Formula	Symmetry	Functional	Remark	E_f [eV per atom]
AuNa4KSb2	No. 166	r2SCAN meta-GGA	doubtful: it includes the strain energy of another functional's geometry	-0.57